DFT results

## HgSnAs₂(001) surface in I4̄2d, #122
RPBE results
surface energy: 0.28 J/m²